| Crystal | Space group | Case | Theory | Energy in PBE above the mixture of its competing phases [meV per atom] |
|---|---|---|---|---|
| Fe$_2$YB$_2$ | No. 139 | compare: mixture | PBE against the same mixture | -66 |
| AgSbCl | No. 164 | compare: mixture | PBE against the same mixture | 88 |
| YNaS$_2$ | No. 166 | compare: mixture | PBE against the same mixture | -148 |
| delafossite CuNdO$_2$ | - | compare: mixture | PBE against the same mixture | -8 |
| CsRb4F5 | C2/m | compare: mixture | PBE against the same mixture | 35 |
| SnSc$_2$Rb$_2$Se$_5$ | No. 11 | compare: mixture | PBE against the same mixture | 7 |
| La2O2I | P4/nmm | compare: mixture | PBE against the same mixture | 1 |
| Ba$_2$BO$_6$N | No. 59 | compare: mixture | PBE against the same mixture | 82 |
| NbTa$_3$K$_4$O$_{12}$ | No. 166 | compare: mixture | PBE against the same mixture | 28 |
| SrNi5Sb3 | Cmcm | compare: mixture | PBE against the same mixture | -16 |
| IrLaSi$_3$ | No. 107 | compare: mixture | PBE against the same mixture | -69 |
| CaCu5-type Ir$_5$Th | - | compare: mixture | PBE against the same mixture | 32 |